{"compound": "clean Mo(110)", "system": "ordered monolayer of the thiol C8H18S (R-SH → RS* + ½ H2, R = octyl), surface density 4.77 molecules per nm², 1 in each cell", "method": "BEEF-vdW on rev-vdW-DF2 geometries", "remark": "not checked against measurements", "reaction energy per molecule (from the uncoated surface and the gas, negative if favourable) [eV]": -2.62, "work function of the uncoated surface [eV]": 4.79}
{"compound": "clean Cu(111)", "system": "ordered monolayer of the thiol C6HF5S (R-SH → RS* + ½ H2, R = pentafluorophenyl), surface density 2.6 molecules per nm², 1 in each cell", "method": "rev-vdW-DF2", "remark": "not checked against measurements; without the metal adatoms that real thiolates bind", "reaction energy per molecule (from the uncoated surface and the gas, negative if favourable) [eV]": -1.31, "reaction energy per area (from the uncoated surface and the gas, negative if favourable) [eV/nm²]": -3.4}
{"compound": "bare monoclinic HfO2(001) substrate", "system": "ordered monolayer of the sulfonic acid C18H38O3S (R-SO3H → RSO3* + H*, R = octadecyl, H* on a surface anion), surface density 3.79 molecules per nm², 1 in each cell", "method": "rev-vdW-DF2", "remark": "not checked against measurements", "reaction energy per molecule (from the uncoated surface and the gas, negative if favourable) [eV]": -4.33, "reaction energy per area (from the uncoated surface and the gas, negative if favourable) [eV/nm²]": -16.4}
{"compound": "bare W(110)", "system": "ordered monolayer of the thiol C11H24S (R-SH → RS* + ½ H2, R = undecyl), 4.04 molecules per nm², 2 per cell", "method": "BEEF-vdW on rev-vdW-DF2 geometries", "remark": "not checked against measurements", "reaction energy per molecule (from the uncoated surface and the gas, negative if favourable) [eV]": -2.74, "work function of the uncoated surface [eV]": 5.07}
{"compound": "bare rutile TiO2(110)", "system": "ordered monolayer of the thiol C18H38S (R-SH → RS* + H*, R = octadecyl, H* on a surface anion), surface density 2.61 molecules per nm², 1 in each cell", "method": "rev-vdW-DF2", "remark": "not checked against measurements; sensitive to the slab's thickness", "reaction energy per molecule (from the uncoated surface and the gas, negative if favourable) [eV]": -2.32, "reaction energy per area (from the uncoated surface and the gas, negative if favourable) [eV/nm²]": -6.1}
{"compound": "bare Au(111)", "system": "ordered monolayer of the thiol C10H5F17S (R-SH → RS* + ½ H2, R = 1H,1H,2H,2H-perfluorodecyl), 2.29 molecules per nm², 1 per cell", "method": "optB88-vdW on rev-vdW-DF2 geometries", "remark": "not checked against measurements; without the metal adatoms that real thiolates bind; without the herringbone reconstruction", "reaction energy per molecule (from the uncoated surface and the gas, negative if favourable) [eV]": -1.70}
{"compound": "bare monoclinic WO3(001) substrate", "system": "ordered monolayer of the sulfonic acid C4H10O3S (R-SO3H → RSO3* + H*, R = butyl, H* on a surface anion), surface density 1.84 molecules per nm², 1 in each cell", "method": "rev-vdW-DF2", "remark": "not checked against measurements; protons moved, so the layer isn't quite the equation's product", "reaction energy per molecule (from the uncoated surface and the gas, negative if favourable) [eV]": -1.65, "reaction energy per area (from the uncoated surface and the gas, negative if favourable) [eV/nm²]": -3.0}
{"compound": "bare α-Al2O3(0001)", "system": "ordered monolayer of the sulfonic acid C12H26O3S (R-SO3H → RSO3* + H*, R = dodecyl, H* on a surface anion), 2.56 molecules per nm², 1 per cell", "method": "rev-vdW-DF2", "remark": "not checked against measurements", "reaction energy per molecule (from the uncoated surface and the gas, negative if favourable) [eV]": -3.72, "reaction energy per area (from the uncoated surface and the gas, negative if favourable) [eV/nm²]": -9.5}
{"compound": "bare Ru(0001)", "system": "ordered monolayer of the amine C12H27N (R-NH2 → RNH2*, R = dodecyl), 3.97 molecules per nm², 1 per cell", "method": "BEEF-vdW on rev-vdW-DF2 geometries", "remark": "not checked against measurements", "reaction energy per molecule (from the uncoated surface and the gas, negative if favourable) [eV]": -1.41, "work function of the uncoated surface [eV]": 5.23}
{"compound": "bare monoclinic ZrO2(-111) substrate", "system": "ordered monolayer of the amine C12H27N (R-NH2 → RNH2*, R = dodecyl), surface density 4.51 molecules per nm², 2 in each cell", "method": "optB88-vdW on rev-vdW-DF2 geometries", "remark": "not checked against measurements", "reaction energy per molecule (from the uncoated surface and the gas, negative if favourable) [eV]": -2.34}
{"compound": "clean (111) facet of Cu2O", "system": "ordered monolayer of the phosphonic acid C11H23O3P (R-PO(OH)2 → RPO3H* + H*, R = undec-10-enyl, H* on a surface anion), surface density 4.84 molecules per nm², 3 in each cell", "method": "rev-vdW-DF2", "remark": "not checked against measurements; a non-stoichiometric surface may be more stable; not every molecule is bonded to the surface; protons moved, so the layer isn't quite the equation's product; includes a rearrangement of the surface", "reaction energy per molecule (from the uncoated surface and the gas, negative if favourable) [eV]": -2.72, "reaction energy per area (from the uncoated surface and the gas, negative if favourable) [eV/nm²]": -13.2}
{"compound": "(0001) face of α-quartz (SiO2) carrying 9.7 geminal silanol groups per square nanometre", "system": "ordered monolayer of the aminosilane C16H34F3NSi (O-H* + R-SiMe2(NMe2) → O-SiMe2R* + HNMe2, R = 12,12,12-trifluorododecyl), surface density 3.25 molecules per nm², 2 in each cell", "method": "rev-vdW-DF2", "remark": "not checked against measurements", "reaction energy per molecule (from the uncoated surface and the gas, negative if favourable) [eV]": -0.96, "reaction energy per area (from the uncoated surface and the gas, negative if favourable) [eV/nm²]": -3.1}